[rev-vdW-DF2//r2SCAN+rVV10] fluorinated rutile SnO2(110) (4.7 terminal F/nm², 4.7 bridging F/nm²) after replacement of 2.3 O/nm² with 2 F each, in-plane supercell area: 1.29 nm2 (remark: a rebuilt layer, which a real surface needn't reach; sensitive to the slab's thickness): ΔE_vac vs. the unmodified surface (referenced to the potential deep in the slab) = 0.33 eV
[HSE06//r2SCAN+rVV10] HF-dosed hydroxylated m-HfO2(001), 7.6 bridging OH/nm² before dosing and 7.6 HF/nm² adsorbed, in-plane supercell area: 1.05 nm2 (remark: a rebuilt layer, which a real surface needn't reach): ΔE_vac vs. the unmodified surface (referenced to the potential deep in the slab) = -0.29 eV
[RPBE//r2SCAN+rVV10] rearranged surface-fluorinated wz-ZnO(10-10) slab bearing F, with HF adsorbed at an areal density of 0.7 nm⁻², in-plane supercell area: 1.34 nm2 (remark: a rebuilt layer, which a real surface needn't reach): ΔE_vac vs. the unmodified surface (referenced to the potential deep in the slab) = -0.33 eV
[r2SCAN+rVV10] initially bare InP(110), after adsorbing 1.4 F per nm², 1.47 nm² cell (remark: this method missed its lab check on level shifts): ΔE_vac vs. the unmodified surface (referenced to the potential deep in the slab) = 0.39 eV
[r2SCAN+rVV10] rearranged OH-bearing amorphous InGaZnO4 surface at an adsorbed HF coverage of 0.9 nm⁻², in-plane supercell area: 1.16 nm2 (remark: one patch of a glass that a learned potential made): ΔE_vac vs. the unmodified surface (referenced to the potential deep in the slab) = 0.11 eV
[rev-vdW-DF2//r2SCAN+rVV10] initially bare β-Si3N4(10-10), after replacing 2.3 N per nm² by 3 F each, 1.32 nm² cell (remark: a rebuilt layer, which a real surface needn't reach): ΔE_vac vs. the unmodified surface (referenced to the potential deep in the slab) = 0.84 eV
[r2SCAN+rVV10] AlN(10-10), with one NH2 on each top Al and one H on each top N, after adsorbing 6.5 HF per nm², in-plane supercell area: 0.93 nm2: ΔE_vac vs. the unmodified surface (referenced to the potential deep in the slab) = -0.03 eV
[r2SCAN+rVV10] half-OH, half-H terminated Si(100)-(2×1) surface (one of each per dimer, every OH on the same side of the row) with Cl in place of 2.5 OH per nm², in-plane supercell area: 1.18 nm2 (remark: this method missed its lab check on level shifts): ΔE_vac vs. the unmodified surface (referenced to the potential deep in the slab) = 0.76 eV